the gas-phase reaction Hf(iBu)(OMe)3 → HfH(OMe)3 + Me2C=CH2 was studied in ωB97M(2)//PBE0-D3(BJ) (remark: not checked against measurements), where its ΔH(298 K) of reaction equals 103.4 kJ mol⁻¹. Within ωB97M-V//ωB97X-D3(BJ), the gas-phase ligand exchange MoH2Cp2 + AlH3 → MoH3Cp + AlH2Cp (remark: not checked against measurements) is found to have a molar reaction enthalpy Δ_rH at T = 298 K of 234.7 kJ mol⁻¹, a ΔG_rxn (100 °C, 1 bar) of 202.4 kJ mol⁻¹, a ΔG_rxn (200 °C, 1 bar) of 193.6 kJ mol⁻¹, a ΔG_rxn (300 °C, 1 bar) of 184.6 kJ mol⁻¹ and a ΔG_rxn (400 °C, 1 bar) of 175.5 kJ mol⁻¹. Within ωB97M-V//ωB97X-D3(BJ), the gas-phase ligand-exchange reaction WCl5 + SiH2I2 → WCl4I + SiH2ClI (remark: not checked against measurements; strong spin-orbit coupling is left out) is found to have a molar reaction enthalpy Δ_rH at T = 298 K of -15.8 kJ mol⁻¹, a ΔG_rxn (100 °C, 1 bar) of -19.9 kJ mol⁻¹, a ΔG_rxn (200 °C, 1 bar) of -21.0 kJ mol⁻¹, a ΔG_rxn (300 °C, 1 bar) of -22.2 kJ mol⁻¹ and a ΔG_rxn (400 °C, 1 bar) of -23.3 kJ mol⁻¹. Within ωB97M(2)//PBE0-D3(BJ), the gas-phase reaction As(NMe2)3 + NH3 → As(NH2)(NMe2)2 + HNMe2 (remark: not checked against measurements) is found to have a ΔH(298 K) of reaction of 11.4 kJ mol⁻¹. Within ωB97M(2)//PBE0-D3(BJ), the gas-phase reaction SiCl3(NiPr2) → SiCl3(NHiPr) + propene (remark: not checked against measurements) is found to have a ΔH(298 K) of reaction of 61.8 kJ mol⁻¹. Within ωB97M-V//PBE0-D3(BJ), the gas-phase reaction Ge(vinyl)Cl3 → GeHCl3 + C2H2 (remark: not checked against measurements) is found to have a ΔH(298 K) of reaction of 180.2 kJ mol⁻¹, a Δ_rG (298 K, 1 bar) of 139 kJ mol⁻¹, a Δ_rG (500 K, 1 bar) of 110 kJ mol⁻¹ and a Δ_rG (700 K, 1 bar) of 80 kJ mol⁻¹. the abstraction ZrCl4(g) + H(g) → ZrCl3(g) + HCl(g) was studied in ωB97M-V//ωB97X-D3(BJ) (remark: this method missed its lab check on transition metals' reaction enthalpies), where its molar reaction enthalpy Δ_rH at T = 298 K equals 39.5 kJ mol⁻¹, its ΔG_rxn (100 °C, 1 bar) equals 20.5 kJ mol⁻¹, its ΔG_rxn (200 °C, 1 bar) equals 15.7 kJ mol⁻¹, its ΔG_rxn (300 °C, 1 bar) equals 11.3 kJ mol⁻¹ and its ΔG_rxn (400 °C, 1 bar) equals 7.1 kJ mol⁻¹. Within ωB97M(2)//PBE0-D3(BJ), the gas-phase reaction Rh(Me-amd)(CO)2 → Rh(CO)2 + Me-amd (Me-amd: N,N'-dimethylacetamidinate) (remark: not checked against measurements; far from the other functionals) is found to have an enthalpy change for the reaction at 298 K of 405.4 kJ mol⁻¹. Within PBE0-D3(BJ), the gas-phase reaction SiF4 → SiF3 + F is found to have an enthalpy change for the reaction at 298 K of 654.2 kJ mol⁻¹ and a ΔS_rxn (298 K, 1 bar) of 158 J/(mol K). the gas-phase reaction HfBr4 + NH3 → HfBr3(NH2) + HBr was studied in r2SCAN-D4//PBE0-D3(BJ) (remark: not checked against measurements), where its ΔH(298 K) of reaction equals 74.2 kJ mol⁻¹. Within PBE0-D3(BJ)//ωB97X-D3(BJ), the gas-phase reaction SiCl(CH3)3 + cyclo[OSiH2OSiH2] → Si(CH3)3(OSiH2OSiH2Cl) (second reactant: a molecular model of a siloxane ring of two Si; surface modeled: silica) (remark: not checked against measurements) is found to have a molar reaction enthalpy Δ_rH at T = 298 K of -136.9 kJ mol⁻¹. the gas-phase reaction SiF(CH3)3 → SiF(CH3)2 + CH3 was studied in ωB97M-V//PBE0-D3(BJ) (remark: not checked against measurements), where its enthalpy change for the reaction at 298 K equals 406.4 kJ mol⁻¹.